Computed values

With LDA, we obtain for Mn<sub>3</sub>Co<sub>3</sub>Pt<sub>2</sub> (P4mm, No. 99) ((001) biaxial strain, ε = -2%) (remark: not the ground state) a magnetic moment of 1.82 μB/atom.

With LDA, we obtain for hexagonal yttrium disilicide ((0001) biaxial strain, ε = +3%) (remark: without LO-TO splitting) a top zone-centre optical mode of 358 1/cm.

Calculations on MgGeCS (Pmm2, No. 25) with rev-vdW-DF2 yield a formation energy of -0.13 eV atom⁻¹.

With PBE, we obtain for Pt<sub>5</sub>InAs (P4/mmm, No. 123) ((100) biaxial strain, ε = +3%) an atomic volume of 17.2 Å3/atom.